DFT results

MS1 run on (100)-oriented PbTe2 surface (I4/mcm), d_slab = 3.4 Å finished: work function = 4.83 eV
HSE06 run on Mo7RuN8 (P3m1), F substituting for N (site 4 of 4), 1 in 16 (remark: doubtful: it includes the strain energy of another functional's geometry) finished: substitution energy = 0.60 eV
GAM run on ordered HfS1.5Se0.5 (Pm), nanosheet, 1L (remark: doubtful) finished: electron affinity = 4.86 eV
HSEsol run on (10-10)-oriented NScSnTi surface (P6_3mc), d_slab = 13.7 Å finished: work function = 3.53 eV